{"formula": "N on O's site in amorphous InGaZnO4 of low density (4.75 g/cm³)", "case": "at an O site originally bonded to Ga at 1.82 Å, In at 2.06 Å, In at 2.11 Å", "xc": "HSE06 (relaxed in HSE06)", "remark": "a learned potential made the glass; not checked against measurements, and a related check on crystals missed; one site in one model", "U_eff [eV]": 0.48}
{"formula": "interstitial C near the SiO₂/4H-SiC interfaces on both polar faces", "case": "4.2 Å into the 4H-SiC from interface 1, the Si face, (0001), of 4H-SiC against SiO2, bonded to 1 C + 2 Si at charge +2, bonded to 1 C + 3 Si at charge -2", "xc": "TASK", "remark": "one site in one model; a lower state of another sort isn't counted; the same calculation in HSE06 missed its lab check", "effective correlation energy U for defect charge q = +1 [eV]": 0.78}